With r2SCAN+rVV10, we obtain for a surface Al atom (bonded to 2 F and O, and to 2 F of the adsorbate; level with the adsorbate-free surface's top heavy atom) beside reacted MoF6 (turned into F6MoO (with O from the slab, on Al)) on amorphous Al$_{2}$O$_{3}$ with a surface fluorine density of 7.2 nm⁻² (at a coverage of 0.90/nm²) (remark: one small patch, and a learned potential made the glass; the surface is metastable, as it has a lower form; other products may be lower) a minimum Al–F bond length of 1.65 Å, a maximum Al–F bond length of 1.87 Å, a length of the Al–O bond of 1.76 Å, a shortest Al–F bond length to the adsorbate of 1.80 Å and a d$_{max}$(Al–F_ads) of 1.93 Å.